Computed values

TASK gives rhombohedral Ca₄N₂ClF (space group R3̄m, no. 166) a theoretical Eg,dir^TASK − Eg,fund^TASK of 0.00 eV.

TASK gives monoclinic P₂SeS₄ (space group C2/c, no. 15) a theoretical Eg,dir^TASK − Eg,fund^TASK of 0.14 eV.